At the PBEsol level, Mg4SSe2Te (C222) (C222-ordered) shows an atomic volume of 26.8 Å³/atom.
At the r²SCAN+D3(BJ) level, CTe2 (P42/mnm) shows an atomic volume of 36.4 Å³/atom.
At the PBEsol level, the Mo-Ni compound Mo3Ni5 (Pmm2) shows a ΔE_f of 0.03 eV/atom.
According to SCAN+rVV10, C3H12InN (R3m) (at 3 GPa) has an effective mass of electrons of 2.06 m_e.
At the r2SCAN level, ordered PdS0.5Se0.5 (P-4m2) shows a crystallographic density D_x of 6.619 g cm⁻³, an average nearest-neighbor distance of 2.370 Å, an a-axis length of 3.583 Å, a unit-cell parameter c of 6.329 Å and a ⟨d_NN⟩ (Pd site, 4-fold coordination) of 2.391 Å.
At the r2SCAN level, the nickel aluminum phosphide Ni12AlP3 (P4/mmm) (under biaxial strain of +1.6% in the (100) plane) shows a DOS near E_F (about ±0.4 eV) of 0.751 states/eV per atom, a strain energy of 4.717 meV per atom and a direction-averaged in-plane stress σ_ip (positive for tension) of 4.261 GPa.
According to rVV10, SiCl2F3At (Cmce) (at 0.5 GPa) has an effective mass of electrons of 1.05 m_e.
According to PBEsol, Fe2Sr3O4Br2 (I4/mmm) has a C13 of 18.56 GPa, a C33 of 20.73 GPa, a C44 of 22.44 GPa, a largest local magnetic moment (spin contribution) of 2.813 μ_B, a ν_H of 0.179 and an isotropic aggregate V_P of 3.834 km s⁻¹.
According to r2SCAN, the cesium hydride CsH (Pm-3m) (under biaxial strain of +2% in the (111) plane) has a hole eff. mass (directional harmonic avg.) of 0.522 m_e, a strain energy of 1.370 meV per atom and a direction-averaged in-plane stress σ_ip (positive for tension) of 0.431 GPa.
According to HSE06, CuK2C2O6 (Fdd2) (at 6 GPa) (remark: doubtful: the result may have an error that comes from the set-up or the analysis) has a hole eff. mass (directional harmonic avg.) of 3.859 m_e.
At the r2SCAN level, the lanthanum ruthenium aluminum oxide La2RuAlO6 (R-3) shows a crystallographic density D_x of 7.133 g cm⁻³, an average nearest-neighbor distance of 2.017 Å, an a-axis length of 5.556 Å, a unit-cell parameter c of 13.11 Å and a ⟨d_NN⟩ (La site, 6-fold coordination) of 2.566 Å.
At the r2SCAN level, MnFe2Ge3 (Cmmm) shows a ΔE_f of -0.04 eV/atom.
According to HSE06, chalcopyrite SnMgSb2 has a calculated minimum direct band gap of 0.995 eV.
According to HSE06, CuAgPb2S2F2 (P-4m2) has a calculated energy band gap of 2.12 eV.
At the PBEsol level, ScMnAsO (P4/nmm) (spins 90° spiral) (remark: doubtful) shows a magnetic moment of 0.00 Bohr magnetons per atom.
At the r²SCAN+D3(BJ) level, beta-InSe (at 0.5 GPa) shows an atomic volume of 29.1 Å³/atom.
At the r²SCAN+D3(BJ) level, MgAl2GeO6 (P-3m1) shows a hole eff. mass (directional harmonic avg.) of 1.268 m_e and an optical transition energy (median) of 11.31 eV.
At the HSE06 level, the Nb-Co-Zn compound Nb2Co3Zn2 (R-3m) (spin-unpolarized) (remark: doubtful: it includes the strain energy of another functional's geometry) shows an energy difference ΔE relative to the calculation started from ferromagnetic (FM) order of 250.8 meV per Co atom.
At the vdW-DF2 level, Cu2AuGaSe4 (I-42m) (+2% biaxial strain in the (100) plane) (remark: doubtful: the average over energy may be far from the value at the Fermi level itself, and can even change the other way) shows a DOS near E_F (about ±0.2 eV) of 0.610 states/eV per atom.
At the PBEsol level, the titanium iron silicide TiFe2Si3 (Cmmm) shows a crystallographic density D_x of 4.915 g cm⁻³, an average nearest-neighbor distance of 2.380 Å, an a-axis length of 5.213 Å, a b lattice parameter of 8.182 Å, a unit-cell parameter c of 3.862 Å and a ⟨d_NN⟩ (Ti site, 10-fold coordination) of 2.518 Å.
At the PBEsol level, the chromium ruthenium phosphide CrRuP (Pnma) shows a ΔE_f of -0.52 eV/atom.
At the MACE-MPA-0 (machine-learned potential) level, Zr3PtNiAgAl3 (P-6) shows an atomic volume of 17.6 Å³/atom.
At the PBEsol+U level, the potassium manganese fluoride KMnF3 (I4/mcm) (under uniaxial strain of +1.5% in the [001] direction) (remark: not the ground state) shows a magnetic moment of 1.00 Bohr magnetons per atom.
At the PBEsol level, Al8PtCuGd2Ge4 (C2/m) shows an atomic volume of 19.0 Å³/atom.